{"compound": "alpha-cristobalite germanium dioxide", "method": "vdW-DF-cx", "hole effective mass (harmonic mean over directions) [m₀]": 2.829}
{"compound": "orthorhombic GaAlSe3", "space_group": "Cmc21", "method": "TASK", "hole effective mass (harmonic mean over directions) [m₀]": 1.205}
{"compound": "monoclinic Rb2ZrCl4Br2", "space_group": "C2/m", "method": "HSEsol", "remark": "doubtful", "hole effective mass (harmonic mean over directions) [m₀]": 2.795}
{"compound": "tetragonal sodium tetraiodoaluminate (NaAlI4)", "space_group": "I-4", "method": "MS1", "hole effective mass (harmonic mean over directions) [m₀]": 2.387}